Simulation summary

BiSbTe3 (C2/m); DFT (LDA); formation enthalpy: -0.1 eV per atom
Ba2ZrTiO6 (P4mm); DFT-PBE (remark: doubtful: it includes the strain energy of another functional's geometry); formation enthalpy: -3.1 eV per atom
monoclinic CdZnW2O8 (P2, No. 3), -0.8% strain applied along the [001] axis; DFT-PBE; elastic strain energy: 0.380 meV atom⁻¹; uniaxial normal stress (compression negative): -1.208 GPa
tetragonal ZnGeO2 (P4/nmm, No. 129); vdW-DF-cx; electronic density of states near the Fermi level (within about 0.2 eV): 0.144 states/eV per atom
iron(II) selenide, 2D slab, biaxially strained in plane by +1.5%; DFT-PBEsol (remark: doubtful); electronic density of states near the Fermi level (within about 0.2 eV): 0.663 states/eV per atom
MoReS3Se (Pmm2), -1.6% uniaxial strain along [010]; rev-vdW-DF2; a-axis lattice constant: 3.168 Å; lattice constant b: 12.30 Å; unit-cell parameter c: 5.540 Å; mass density: 7.037 g/cm3; mean distance to the closest neighbouring atom: 2.421 Å; shortest bond length from Mo to its first coordination sphere: 2.395 Å
rhombohedral CdFeC2O6 (R-3, No. 148), cell parameters taken from CaCdC2O6; mBJ; calculated bandgap: 2.4 eV
tetragonal ordered CuGa1.5Al1.5 (P-4m2, No. 115), P = 20 GPa; DFT-PBEsol; electronic density of states near the Fermi level (within about 0.2 eV): 0.297 states/eV per atom